Computed values

Q: What does PBEsol give for LaIrGe3(100) (I4mm) (d_slab = 8.8 Å) (remark: doubtful)?
A: The density of electronic states g(E) within roughly 0.2 eV on either side of the Fermi level is 0.449 states/eV per atom.

Task: estimate the B3LYP result for a neutral Cl monovacancy in B1 KCl (32-atom simulation cell) (remark: doubtful).
Answer: net spin magnetisation per cell 1 μB

Q: What does PBEsol give for AgHf2Sb3 (P-4m2)?
A: The density of electronic states g(E) within roughly 0.4 eV on either side of the Fermi level is 0.487 states/eV per atom.

Q: What does HSE03 give for TiGeO4(010) (Cmmm) (d_slab = 16.3 Å)?
A: The electron affinity (EA) is 6.24 eV.

Q: What does PBE0@PBE give for ordered ZnS0.75Se0.25(010) (Cm) (d_slab = 9.6 Å)?
A: The calculated energy gap is 4.33 eV.

Task: estimate the r2SCAN result for a Se-on-Sb substitution in InAl2As2Sb (P3m1) (11.1% Se doping).
Answer: calculated largest spacing between adjacent energy levels near the Fermi level 0.340 eV and calculated gap between the highest occupied and lowest unoccupied levels 0.000 eV

Task: estimate the PBEsol result for the (110) surface of ScTaRu2 (Fm-3m) (4.4 Å film).
Answer: mean nearest-neighbour (NN) spacing 2.549 angstrom, film thickness measured between the outermost atomic centers 2.726 angstrom and minimum interatomic distance 2.482 angstrom

Task: estimate the PBE result for B2 CoAl(110) (d_slab = 6.0 Å).
Answer: density of electronic states g(E) within roughly 0.2 eV on either side of the Fermi level 0.845 states/eV per atom

Q: What does PBE give for a (110)-cut slab of WGeSi (ca. 14 Å thick, outermost germanium exchanged for tin)?
A: The mean nearest-neighbour (NN) spacing is 2.609 angstrom, the thickness t measured between outermost atomic centres is 13.56 angstrom and the shortest interatomic distance between a substituted site and the remainder of the film is 2.852 angstrom.

Task: estimate the PBEsol result for Li3Ag(0001) (P63/mmc) (d_slab = 9.3 Å).
Answer: surface energy γ 0.67 J/m2

Task: estimate the LDA result for BeCdHgSe3(11-20) (P3m1) (d_slab = 4.1 Å).
Answer: calculated energy gap 2.07 eV

Q: What does r2SCAN give for a Hg-on-Ag substitution (10-fold site) in orthorhombic Ag2Se (1/16 substitution)?
A: The cell length a is 4.481 angstrom, the b is 7.123 angstrom, the c-axis length is 7.694 angstrom, the average distance from the impurity site to the 10 nearest atoms is 3.089 angstrom and the atomic volume change ΔΩ/Ω0 is 1.731 %.

Q: What does r2SCAN+rVV10 give for ordered Mg0.2Zn0.8S(100) (I-4) (d_slab = 12.8 Å)?
A: The ionization potential (IP) is 6.29 eV.

Task: estimate the EAM (force field) result for face-centered cubic Cu(311) (d_slab = 12.8 Å).
Answer: surface energy γ 1.47 J/m2
Measurements on Cu (Fm-3m) find a mean surface energy of 1.67 J/m² (near melting point).

Q: What does PBE+D3(BJ) give for a neutral Se monovacancy in ordered CdS0.25Se0.25Te0.5 (P3m1) (32-atom cell, chemical potentials of the pure elements) (remark: doubtful: it includes the strain energy of another functional's geometry)?
A: The defect formation enthalpy ΔHf is 2.89 eV.

Task: estimate the PBE+D4 result for a neutral N monovacancy (site 4 of 8) in C3Si3N8 (Pm) (42-atom simulation cell).
Answer: net spin magnetisation per cell 0.975 μB and largest local magnetic moment (spin contribution) 0.471 μB